First-principles data

Q: What does rev-vdW-DF2 give for RuO4 adsorbed on Ru(0001) precovered with 5.9 CO per nm² (1.02 nm² cell) (remark: a pose with a barely broken bond is lower; an adsorbed state may be short-lived; it may split as it lands)?
A: The d(O_ads–Ru_surf), shortest is 1.96 Å and the d_max(Ru-O) within the adsorbate is 1.94 Å.